Calculated properties

crystal  space group  case  method  remark  result  experimental value
HfSnSe₂Te₂  P3m1  -  LDA  -  heat of formation -0.62 eV atom⁻¹  -
CsKSe  C2/m  on the lattice of CsTlSe  r²SCAN  without LO-TO splitting  highest Γ-point phonon frequency 171 1/cm  -
MgZnO2  P-4m2  +2% biaxial strain in the (001) plane  vdW-DF-C09  -  average volume per atom 12.1 A^3/atom  -
Ca₃SiO₅  P4̄3m  -  r²SCAN  -  computed band gap 3.97 eV  -
HfTaC2  R-3m  -  r²SCAN  -  unit-cell parameter a 3.208 Å; c-axis lattice parameter 15.78 Å; D_calc 13.58 g cm⁻³; mean nearest-neighbor separation 2.258 Å  Ta0.5Hf0.5C (alloy, rock salt, Fm-3m): density = 13.6 g/cm³ (X-ray diffraction)
GeSi₃C₃Sn  Cm  (010)-plane biaxial strain: +1%, cell clamped out of plane  SevenNet-0 (machine-learned potential)  -  strain energy Es 2.766 meV atom⁻¹; mean in-plane stress (negative in compression) 3.170 GPa  -
Zr₃TiO  Pm3̄m  -  r²SCAN+D3(BJ)  -  DOS near EF (about ±0.2 eV) 0.803 states/eV per atom; directionally averaged bare plasma frequency 4.374 eV; orientation-averaged ρλ product 10.71 10⁻¹⁶ Ω m²  -
HfPt₂O₆  P3̄1m  -  r²SCAN  -  lowest optical phonon frequency at Γ (imaginary shown as negative) 155.4 1/cm; direction-averaged lattice contribution to the thermal conductivity at 300 K 30.81 W/mK; κL perpendicular to c at 300 K 34.67 W/mK; κL along the c axis at 300 K 23.09 W/mK; average lattice thermal conductivity of the isotopically pure crystal at 300 K 31.11 W/mK  -